First-principles data

With r2SCAN+D4, we obtain for the sodium lithium calcium phosphide Na<sub>2</sub>Li<sub>2</sub>CaP<sub>2</sub> (space group R-3m, #166) (-2.4% strain along [1-100], no Poisson relaxation) a mean electronic relative permittivity of 6.502 and a long-wavelength refractive index (mean over directions) of 2.550. With DFT (PBEsol), we obtain for Ca2CuNiGe2 (space group P-4m2) a bulk modulus of 66 GPa.